## TaSi₂ (tantalum disilicide) (P6₂22), unsupported nanowire of diameter 1 nm with its axis along [0001], made, 36 atoms per repeat, as Ta12Si24, 300 K, current along the wire, by projection on atomic spheres
DFT-r2SCAN results
remark: partly reconstructed from the ideal cut
fraction of the ballistic conductance carried by undercoordinated atoms: 82.0 %